First-principles data

[mBEEF] Sc₂HfIn (space group P4/mmm) (remark: doubtful: it includes the strain energy of another functional's geometry): E_form = -0.28 eV/atom
[r2SCAN+D3(BJ)] Cr3Si-type Mo₃Al: density of states N(E) averaged over approximately EF ± 0.4 eV = 0.417 states/eV per atom
[DFT (PBEsol)] SrIr₂In₂ (space group I4/mmm): bulk modulus B0 = 109 GPa
[SOGGA] La₅Pb₃Sb (space group P6₃/mcm), neutral Pb vacancy (VPb), 36-atom cell: density of states N(E) averaged over approximately EF ± 0.4 eV = 0.945 states/eV per atom
[r2SCAN meta-GGA] zinc oxide (ZnO), Sb-for-Zn substitution (SbZn), 1 in 18: unit-cell parameter a = 3.245 Å, lattice constant c = 5.351 Å, average bond length at the dopant site (4 nearest neighbors) = 2.172 Å, volume change per atom = 3.313 %
[DFT-LDA] CaAg₂Zn₂ (space group I4/mmm), (100)-oriented surface, 8.3 Å film (remark: doubtful): density of states N(E) averaged over approximately EF ± 0.2 eV = 0.481 states/eV per atom
[BEEF-vdW] SrZn₃ (space group C2/m), (100)-oriented surface, 6.1 Å film (remark: doubtful: it includes the strain energy of another functional's geometry): specific surface energy = 0.56 J/m2
[HSE12s] Gd₂CoAl₄Ge₂ (space group I4/mmm), (001)-oriented surface, 9.7 Å film: vacuum work function = 2.61 eV
[DFT (PBEsol)] PdNi₇ (space group P4/mmm), Cu-for-Ni substitution (CuNi) (site 2 of 4), 3.57% Cu: density of states N(E) averaged over approximately EF ± 0.4 eV = 1.502 states/eV per atom, spin polarisation in the vicinity of the Fermi level = -60.94 %, net spin magnetization integrated over the cell = 17.45 μ_B, largest local spin magnetic moment μ_spin = 0.702 μ_B
[DFT-LDA] Ag₅SnSe₆ (space group C2/m), (010)-oriented surface, 17.3 Å film: vacuum work function = 5.22 eV
[HISS] MoIr₂Al (space group P4/mmm), (110)-oriented surface, 6.0 Å film: vacuum work function = 4.84 eV
[HSE06 hybrid DFT] InSnO₃ (space group P3̄1m): mean atomic volume = 17.1 Å3/atom
[r2SCAN+rVV10] B2 IrAl, vanadium-for-Ir substitution, 1 in 16: density of states N(E) averaged over approximately EF ± 0.4 eV = 0.193 states/eV per atom, spin polarisation in the vicinity of the Fermi level = -5.09 %, net spin magnetization integrated over the cell = 2.998 μ_B, largest local spin magnetic moment μ_spin = 2.302 μ_B
[r2SCAN meta-GGA] Mg₆Cd₂Zn₄Te₃S₉ (space group Pm): electron effective mass m* = 0.21 m_0
[DFT (PBEsol)] Ru₂CoNi (space group P6̄m2): bulk modulus B0 = 288 GPa
[PBEsol+DMFT] A15 Nb3Al (space group Pm-3n): largest long-lived d-shell local moment in the paramagnetic state = 0.192 μ_B, instantaneous d-shell moment (maximum over sites) = 1.744 μ_B
[r2SCAN meta-GGA] InGa₄BP₆ (space group P1), neutral Ga vacancy (VGa) (site 2 of 4), 24-atom cell, from the pure elements (remark: doubtful): formation energy = 4.07 eV
[DFT (PBEsol)] Y₃Rh₂NiIn₃ (space group P6̄2m): E_form = -0.71 eV/atom
[SCAN+rVV10] BaSc₂As₂ (space group I4/mmm), (101)-oriented surface, 12.5 Å film: density of states N(E) averaged over approximately EF ± 0.2 eV = 1.046 states/eV per atom
[WC] Ca₄Zn₃Cd (space group Fmmm): density of states N(E) averaged over approximately EF ± 0.4 eV = 0.653 states/eV per atom
[r2SCAN meta-GGA] Mg₂Ni₃O₈ (space group C2/m), Cl-for-O substitution (ClO) (next to 1 Mg and 2 Ni), 1 in 16: net spin magnetization integrated over the cell = 1 μ_B, largest local spin magnetic moment μ_spin = 0.448 μ_B
[SCAN0] potassium tetrafluorobromate (KBrF₄) (space group I4/mcm), neutral F self-interstitial (Fᵢ), 24-atom cell: calculated widest band gap in the vicinity of the Fermi level = 4.032 eV, calculated E_gap (HOMO-LUMO) = 2.013 eV, net spin magnetization integrated over the cell = 1 μ_B, largest local spin magnetic moment μ_spin = 0.677 μ_B
[HSE06 hybrid DFT] Zr₂CuAs₄ (space group P4̄m2): density of states N(E) averaged over approximately EF ± 0.4 eV = 0.192 states/eV per atom
[r2SCAN meta-GGA] Cs₃CoCl₅ (space group I4/mcm), Se-for-Cl substitution (SeCl) (next to 1 Co), 1 in 20: calculated E_gap (HOMO-LUMO) = 1.006 eV
[MS-B86bl] Y₂PtTe, (112̄0) slab, about 12 Å thick (on the ordered crystal's own axes), with Ir for the outermost Pt: vacuum work function = 3.34 eV
[r2SCAN meta-GGA] HfTiSe4 (space group Pc): mean atomic volume = 21.7 Å3/atom
[r2SCAN meta-GGA] CsNaHgS₂ (space group Cmme), In-for-Hg substitution (InHg), 1 in 6: unit-cell parameter a = 6.572 Å, lattice constant b = 14.94 Å, lattice constant c = 6.362 Å, average bond length at the dopant site (2 nearest neighbors) = 2.462 Å, volume change per atom = 1.547 %
[r2SCAN+SOC] Ca₂RhZn₃ (space group P6₃/mmc), (101̄0)-oriented surface, 13.8 Å film: vacuum work function = 2.59 eV
[r2SCAN meta-GGA] Bi₃InSe₆ (space group P2₁/m): unit-cell parameter a = 12.52 Å, lattice constant b = 4.163 Å, lattice constant c = 12.74 Å
[SOGGA] Zr3C2S (space group P63/mmc): density of states N(E) averaged over approximately EF ± 0.4 eV = 0.210 states/eV per atom
[r2SCAN meta-GGA] Hg₂Zn₃Se₃Te₂ (space group Cm), In-for-Zn substitution (InZn) (site 1 of 3), 1 in 9: substitutional energy = 1.01 eV
[HSE06 hybrid DFT] Y3ScO (space group Pm-3m), neutral Y vacancy, 35-atom cell: density of states N(E) averaged over approximately EF ± 0.4 eV = 0.974 states/eV per atom